r²SCAN gives TiSiCO6 (P2) (remark: doubtful: it includes the strain energy of another functional's geometry) an alloy formation enthalpy from the C222 parent compounds TiSi2O6 and TiC2O6 of -1.155 meV atom⁻¹.